Relaxed structures from a DFT study of SiH3SiHSiH3 adsorbed on Si/Ti-terminated Ti5Si3(0001)

They can include metastable forms and reference structures, such as a clean host or a free molecule. Learned potentials proposed many of the starting structures, and made any amorphous part.

A slab (H7Si39Ti54, net moment 2.7 μB), relaxed in rev-vdW-DF2 with the first 48 atoms held:
100
Lattice="12.894 0 0 -6.447 11.1665 0 0 0 25" pbc="T T F"
Si 6.447 0.807 6
Si 2.525 1.458 6
Si 10.369 1.458 6
Ti 0 1.858 6
Ti 4.838 2.793 6
Ti 8.056 2.793 6
Si 0 4.529 6
Si 3.922 5.18 6
Si 8.972 5.18 6
Ti 6.447 5.58 6
Ti -1.609 6.515 6
Ti 1.609 6.515 6
Si 6.447 8.251 6
Si -2.525 8.902 6
Si 2.525 8.902 6
Ti 0 9.303 6
Ti -4.838 10.237 6
Ti 4.838 10.237 6
Ti 4.298 0 7.276
Ti 8.596 0 7.276
Ti -2.149 3.722 7.276
Ti 2.149 3.722 7.276
Ti -4.298 7.444 7.276
Ti 4.298 7.444 7.276
Ti 1.609 0.929 8.552
Ti 11.285 0.929 8.552
Ti 6.447 1.864 8.552
Si 3.922 2.264 8.552
Si 8.972 2.264 8.552
Si 0 2.915 8.552
Ti 4.838 4.651 8.552
Ti 8.056 4.651 8.552
Ti 0 5.586 8.552
Si -2.525 5.987 8.552
Si 2.525 5.987 8.552
Si 6.447 6.637 8.552
Ti -1.609 8.373 8.552
Ti 1.609 8.373 8.552
Ti 6.447 9.308 8.552
Si -3.922 9.709 8.552
Si 3.922 9.709 8.552
Si 0 10.36 8.552
Ti 4.298 0 9.829
Ti 8.596 0 9.829
Ti -2.149 3.722 9.829
Ti 2.149 3.722 9.829
Ti -4.298 7.444 9.829
Ti 4.298 7.444 9.829
Ti 0.008 1.814 11.046
Ti -1.584 6.528 11.048
Ti 0.001 9.274 11.048
Ti 4.88 10.253 11.046
Si 6.448 0.765 11.11
Si 2.558 1.474 11.089
Si 10.352 1.467 11.066
Ti 4.872 2.806 11.084
Ti 8.033 2.806 11.093
Si 3.897 5.195 11.095
Si 9.008 5.2 11.11
Ti 6.453 5.544 11.084
Ti 1.587 6.528 11.091
Si 6.449 8.214 11.089
Si -2.552 8.918 11.085
Ti -4.862 10.251 11.082
Si 0 4.493 11.155
Si 2.556 8.92 11.155
Ti 4.282 -0.001 12.539
Ti 8.624 0.042 12.521
Ti 2.177 3.725 12.541
Ti 10.723 3.676 12.521
Ti 4.309 7.419 12.541
Ti -4.305 7.458 12.539
Ti 11.294 0.924 13.435
Ti 1.636 0.927 13.464
Ti 6.455 1.861 13.477
Ti 8.062 4.645 13.477
Ti 4.837 4.652 13.471
Ti -1.596 8.366 13.463
Ti 6.462 9.286 13.464
Si 0.012 2.849 13.592
Ti -0.009 5.539 13.63
Si -2.518 5.972 13.593
Ti 1.645 8.405 13.63
Si 3.986 9.732 13.592
Si 0.016 10.36 13.593
Si 3.963 2.278 13.688
Si 8.941 2.282 13.73
Si 2.507 5.997 13.706
Si 6.456 6.596 13.688
Si -3.947 9.723 13.688
H -0.167 4.428 15.285
H 2.528 9.098 15.286
Si -0.137 7.523 15.379
H -1.496 8.309 15.496
Si -0.297 5.47 16.441
Si 1.559 8.69 16.441
H -1.606 5.155 17.084
H 1.176 9.981 17.083
H 0.839 5.139 17.35
H 2.416 7.874 17.351

A slab (H7Si39Ti54, net moment 1.5 μB), relaxed in rev-vdW-DF2 with the first 48 atoms held:
100
Lattice="12.894 0 0 -6.447 11.1665 0 0 0 25" pbc="T T F"
Si 6.447 0.807 6
Si 2.525 1.458 6
Si 10.369 1.458 6
Ti 0 1.858 6
Ti 4.838 2.793 6
Ti 8.056 2.793 6
Si 0 4.529 6
Si 3.922 5.18 6
Si 8.972 5.18 6
Ti 6.447 5.58 6
Ti -1.609 6.515 6
Ti 1.609 6.515 6
Si 6.447 8.251 6
Si -2.525 8.902 6
Si 2.525 8.902 6
Ti 0 9.303 6
Ti -4.838 10.237 6
Ti 4.838 10.237 6
Ti 4.298 0 7.276
Ti 8.596 0 7.276
Ti -2.149 3.722 7.276
Ti 2.149 3.722 7.276
Ti -4.298 7.444 7.276
Ti 4.298 7.444 7.276
Ti 1.609 0.929 8.552
Ti 11.285 0.929 8.552
Ti 6.447 1.864 8.552
Si 3.922 2.264 8.552
Si 8.972 2.264 8.552
Si 0 2.915 8.552
Ti 4.838 4.651 8.552
Ti 8.056 4.651 8.552
Ti 0 5.586 8.552
Si -2.525 5.987 8.552
Si 2.525 5.987 8.552
Si 6.447 6.637 8.552
Ti -1.609 8.373 8.552
Ti 1.609 8.373 8.552
Ti 6.447 9.308 8.552
Si -3.922 9.709 8.552
Si 3.922 9.709 8.552
Si 0 10.36 8.552
Ti 4.298 0 9.829
Ti 8.596 0 9.829
Ti -2.149 3.722 9.829
Ti 2.149 3.722 9.829
Ti -4.298 7.444 9.829
Ti 4.298 7.444 9.829
Ti -1.545 6.536 10.984
Si 6.444 0.768 11.092
Si 2.563 1.478 11.086
Si 10.333 1.494 11.111
Ti 0.01 1.818 11.06
Ti 4.869 2.812 11.08
Ti 8.018 2.813 11.064
Si 0 4.471 11.112
Si 3.907 5.204 11.09
Ti 6.464 5.563 11.099
Ti 1.597 6.524 11.054
Si 6.426 8.244 11.058
Si -2.559 8.93 11.122
Si 2.563 8.915 11.121
Ti 0.008 9.258 11.087
Ti -4.873 10.267 11.078
Ti 4.849 10.261 11.053
Si 9.032 5.201 11.166
Ti 4.295 0.014 12.541
Ti 2.195 3.729 12.523
Ti 4.337 7.449 12.547
Ti 8.472 7.521 12.498
Ti 2.138 11.157 12.529
Ti 10.759 3.667 12.719
Si -2.582 6.078 13.294
Ti 0.024 5.718 13.444
Ti 1.653 0.946 13.475
Ti 11.327 0.93 13.481
Ti 6.435 1.865 13.462
Ti 4.838 4.656 13.466
Ti 1.594 8.37 13.509
Ti 6.442 9.322 13.458
Si 0.095 2.896 13.613
Ti 8.069 4.678 13.576
Si 2.529 6.005 13.645
Ti -1.584 8.397 13.559
Si 3.932 9.731 13.648
Si 8.878 2.246 13.656
Si 3.961 2.291 13.688
Si 6.435 6.595 13.749
Si -3.946 9.736 13.676
Si 0 10.351 13.677
H 11.334 0.942 15.326
Si -2.615 4.814 15.271
H -0.022 5.467 15.271
H -2.001 8.111 15.38
H 8.696 4.867 15.456
Si -1.08 6.743 15.523
Si 11.039 2.545 15.597
H 9.846 2.259 16.483
H -0.672 2.799 16.491
H -0.688 6.96 16.949

A slab (H7Si39Ti54, net moment 0.1 μB), relaxed in rev-vdW-DF2 with the first 48 atoms held:
100
Lattice="12.894 0 0 -6.447 11.1665 0 0 0 25" pbc="T T F"
Si 6.447 0.807 6
Si 2.525 1.458 6
Si 10.369 1.458 6
Ti 0 1.858 6
Ti 4.838 2.793 6
Ti 8.056 2.793 6
Si 0 4.529 6
Si 3.922 5.18 6
Si 8.972 5.18 6
Ti 6.447 5.58 6
Ti -1.609 6.515 6
Ti 1.609 6.515 6
Si 6.447 8.251 6
Si -2.525 8.902 6
Si 2.525 8.902 6
Ti 0 9.303 6
Ti -4.838 10.237 6
Ti 4.838 10.237 6
Ti 4.298 0 7.276
Ti 8.596 0 7.276
Ti -2.149 3.722 7.276
Ti 2.149 3.722 7.276
Ti -4.298 7.444 7.276
Ti 4.298 7.444 7.276
Ti 1.609 0.929 8.552
Ti 11.285 0.929 8.552
Ti 6.447 1.864 8.552
Si 3.922 2.264 8.552
Si 8.972 2.264 8.552
Si 0 2.915 8.552
Ti 4.838 4.651 8.552
Ti 8.056 4.651 8.552
Ti 0 5.586 8.552
Si -2.525 5.987 8.552
Si 2.525 5.987 8.552
Si 6.447 6.637 8.552
Ti -1.609 8.373 8.552
Ti 1.609 8.373 8.552
Ti 6.447 9.308 8.552
Si -3.922 9.709 8.552
Si 3.922 9.709 8.552
Si 0 10.36 8.552
Ti 4.298 0 9.829
Ti 8.596 0 9.829
Ti -2.149 3.722 9.829
Ti 2.149 3.722 9.829
Ti -4.298 7.444 9.829
Ti 4.298 7.444 9.829
Ti 4.862 2.808 11.047
Ti 8.031 2.809 11.047
Ti -1.575 6.544 11.046
Ti 1.574 6.544 11.045
Si 6.447 0.776 11.085
Si 2.561 1.48 11.11
Si 10.332 1.48 11.11
Ti 0 1.831 11.095
Si 0 4.511 11.065
Ti 6.447 5.555 11.093
Si 6.447 8.223 11.094
Si -2.557 8.923 11.089
Si 2.555 8.922 11.088
Ti 0 9.275 11.084
Ti -4.866 10.261 11.082
Ti 4.866 10.261 11.084
Si 3.89 5.198 11.155
Si 9.003 5.197 11.154
Ti -2.096 3.725 12.521
Ti 2.096 3.724 12.521
Ti 4.317 7.467 12.541
Ti 8.577 7.464 12.541
Ti -2.138 11.154 12.538
Ti 2.139 11.152 12.539
Ti 0.001 5.596 13.436
Ti 1.609 0.937 13.477
Ti 11.286 0.937 13.477
Ti 6.447 1.877 13.467
Ti -1.624 8.398 13.464
Ti 1.623 8.396 13.463
Ti 6.447 9.309 13.471
Si 3.913 2.278 13.592
Si 8.981 2.277 13.59
Ti 4.795 4.666 13.627
Ti 8.102 4.666 13.627
Si -2.473 6.03 13.592
Si 2.475 6.029 13.589
Si 0 2.877 13.732
Si 6.447 6.617 13.709
Si -3.953 9.736 13.683
Si 3.954 9.737 13.687
Si 0 10.328 13.692
H 3.752 5.08 15.279
H 9.144 5.08 15.282
Si 6.449 3.564 15.381
H 6.448 1.994 15.501
Si 8.311 4.447 16.441
Si 4.591 4.459 16.44
H 3.665 3.483 17.085
H 9.237 3.467 17.079
H 4.871 5.613 17.343
H 8.034 5.596 17.352

A slab (H7Si39Ti54, net moment 1.7 μB), relaxed in rev-vdW-DF2 with the first 48 atoms held:
100
Lattice="12.894 0 0 -6.447 11.1665 0 0 0 25" pbc="T T F"
Si 6.447 0.807 6
Si 2.525 1.458 6
Si 10.369 1.458 6
Ti 0 1.858 6
Ti 4.838 2.793 6
Ti 8.056 2.793 6
Si 0 4.529 6
Si 3.922 5.18 6
Si 8.972 5.18 6
Ti 6.447 5.58 6
Ti -1.609 6.515 6
Ti 1.609 6.515 6
Si 6.447 8.251 6
Si -2.525 8.902 6
Si 2.525 8.902 6
Ti 0 9.303 6
Ti -4.838 10.237 6
Ti 4.838 10.237 6
Ti 4.298 0 7.276
Ti 8.596 0 7.276
Ti -2.149 3.722 7.276
Ti 2.149 3.722 7.276
Ti -4.298 7.444 7.276
Ti 4.298 7.444 7.276
Ti 1.609 0.929 8.552
Ti 11.285 0.929 8.552
Ti 6.447 1.864 8.552
Si 3.922 2.264 8.552
Si 8.972 2.264 8.552
Si 0 2.915 8.552
Ti 4.838 4.651 8.552
Ti 8.056 4.651 8.552
Ti 0 5.586 8.552
Si -2.525 5.987 8.552
Si 2.525 5.987 8.552
Si 6.447 6.637 8.552
Ti -1.609 8.373 8.552
Ti 1.609 8.373 8.552
Ti 6.447 9.308 8.552
Si -3.922 9.709 8.552
Si 3.922 9.709 8.552
Si 0 10.36 8.552
Ti 4.298 0 9.829
Ti 8.596 0 9.829
Ti -2.149 3.722 9.829
Ti 2.149 3.722 9.829
Ti -4.298 7.444 9.829
Ti 4.298 7.444 9.829
Ti -0.004 9.291 11.042
Si 6.444 0.768 11.122
Si 2.549 1.467 11.076
Si 10.353 1.475 11.073
Ti 0.003 1.821 11.074
Ti 4.863 2.805 11.087
Ti 8.037 2.804 11.079
Si -0.008 4.488 11.081
Si 3.893 5.199 11.141
Si 9.007 5.198 11.101
Ti 6.455 5.549 11.1
Ti -1.589 6.524 11.056
Ti 1.544 6.545 11.053
Si 6.453 8.222 11.085
Si -2.556 8.915 11.134
Si 2.554 8.928 11.1
Ti -4.864 10.251 11.081
Ti 4.87 10.255 11.086
Ti 4.255 0.021 12.545
Ti 8.65 0.034 12.517
Ti 2.138 3.676 12.512
Ti 10.749 3.708 12.539
Ti 8.577 7.444 12.549
Ti 4.341 7.476 12.523
Ti 1.63 0.93 13.464
Ti 11.265 0.925 13.46
Ti 6.445 1.925 13.457
Ti 8.058 4.653 13.473
Ti -0.015 5.54 13.466
Si 2.526 5.995 13.5
Ti 1.592 8.375 13.505
Ti 6.447 9.283 13.475
Si 0.005 10.44 13.527
Ti 4.78 4.678 13.593
Si -2.502 6 13.641
Ti -1.516 8.365 13.558
Si 3.952 2.292 13.707
Si 8.942 2.294 13.699
Si -0.006 2.859 13.674
Si 6.446 6.59 13.714
Si -3.946 9.713 13.686
Si 3.951 9.723 13.698
H 1.769 9.108 15.175
H 0.228 5.417 15.464
H -1.418 8.257 15.477
H 4.266 4.747 15.585
Si 1.347 6.504 15.585
Si 0.188 8.579 15.573
Si 3.356 5.611 16.491
H 0.183 9.375 16.835
H 4.205 6.759 16.921
H 3.143 4.677 17.642

A slab (H7Si39Ti54, net moment 1.1 μB), relaxed in rev-vdW-DF2 with the first 48 atoms held:
100
Lattice="12.894 0 0 -6.447 11.1665 0 0 0 25" pbc="T T F"
Si 6.447 0.807 6
Si 2.525 1.458 6
Si 10.369 1.458 6
Ti 0 1.858 6
Ti 4.838 2.793 6
Ti 8.056 2.793 6
Si 0 4.529 6
Si 3.922 5.18 6
Si 8.972 5.18 6
Ti 6.447 5.58 6
Ti -1.609 6.515 6
Ti 1.609 6.515 6
Si 6.447 8.251 6
Si -2.525 8.902 6
Si 2.525 8.902 6
Ti 0 9.303 6
Ti -4.838 10.237 6
Ti 4.838 10.237 6
Ti 4.298 0 7.276
Ti 8.596 0 7.276
Ti -2.149 3.722 7.276
Ti 2.149 3.722 7.276
Ti -4.298 7.444 7.276
Ti 4.298 7.444 7.276
Ti 1.609 0.929 8.552
Ti 11.285 0.929 8.552
Ti 6.447 1.864 8.552
Si 3.922 2.264 8.552
Si 8.972 2.264 8.552
Si 0 2.915 8.552
Ti 4.838 4.651 8.552
Ti 8.056 4.651 8.552
Ti 0 5.586 8.552
Si -2.525 5.987 8.552
Si 2.525 5.987 8.552
Si 6.447 6.637 8.552
Ti -1.609 8.373 8.552
Ti 1.609 8.373 8.552
Ti 6.447 9.308 8.552
Si -3.922 9.709 8.552
Si 3.922 9.709 8.552
Si 0 10.36 8.552
Ti 4.298 0 9.829
Ti 8.596 0 9.829
Ti -2.149 3.722 9.829
Ti 2.149 3.722 9.829
Ti -4.298 7.444 9.829
Ti 4.298 7.444 9.829
Ti 4.856 2.808 11.027
Ti 8.007 2.825 11.018
Si 6.441 0.774 11.127
Si 2.568 1.481 11.129
Si 10.345 1.473 11.13
Ti 0.009 1.837 11.082
Si 0.006 4.511 11.066
Si 3.891 5.199 11.11
Si 9.004 5.204 11.12
Ti 6.45 5.544 11.068
Ti -1.577 6.537 11.077
Ti 1.581 6.535 11.073
Si 6.45 8.209 11.104
Si -2.554 8.915 11.09
Si 2.553 8.907 11.079
Ti 0 9.269 11.094
Ti 4.866 10.245 11.092
Ti -4.865 10.255 11.079
Ti -2.078 3.773 12.512
Ti 2.103 3.754 12.528
Ti -4.292 7.443 12.548
Ti 4.288 7.453 12.542
Ti -2.138 11.118 12.54
Ti 2.135 11.081 12.513
Si 9.008 2.233 13.363
Ti 1.564 0.907 13.465
Ti 6.428 2.019 13.549
Si 3.865 2.233 13.516
Ti 4.831 4.611 13.521
Ti 0.004 5.587 13.457
Ti -1.624 8.403 13.482
Ti 1.617 8.386 13.471
Ti 6.444 9.293 13.482
Ti 11.282 0.939 13.567
Ti 8.075 4.647 13.561
Si 0.004 2.883 13.71
Si -2.49 6.018 13.678
Si 2.497 6.011 13.681
Si 6.444 6.598 13.654
Si -3.962 9.723 13.688
Si 3.962 9.725 13.703
Si 0 10.353 13.709
H 4.467 4.559 15.375
H 11.202 1.159 15.519
Si 8.049 2.648 15.478
H 8.419 4.188 15.526
Si 5.574 3.431 15.732
Si 9.987 1.603 16.383
H 4.76 2.443 16.516
H 6.305 4.195 16.807
H 9.601 0.337 17.073
H 10.695 2.506 17.343
